Calculated properties

ωB97X-D3(BJ) predicts that the bimolecular gas-phase exchange TaHI4 + BH3 → TaH2I3 + BH2I has a R_Ta–I (reacting bond in reactant 1) of 2.59 Å, a Mayer bond index for the Ta-I bond that reacts in the first reactant of 1.26, a q_Hirshfeld(Ta) in the first reactant of 0.34 e, a bond distance d(B–H) (reactant 2, reacting bond) of 1.20 Å, a B–H Mayer bond order in the second reactant (reacting bond) of 0.98 and a Hirshfeld atomic charge q(B) in the second reactant of 0.18 e.